Computed values

[r²SCAN] HfZr₅C₃N₃ (space group #8): D_calc = 7.899 g/cm3, average nearest-neighbour interatomic distance = 2.300 Å, unit-cell parameter a = 14.28 Å, unit-cell parameter b = 3.281 Å, c-axis lattice parameter = 6.574 Å, lattice parameter β (conventional cell) = 103.3 degrees
[GGA-PBE] Mg2ZnO3 (space group P-3m1), -1% uniaxial strain along [0001]: frequency of the lowest Γ-point optical mode (negative values denote imaginary frequencies) = 134.9 cm⁻¹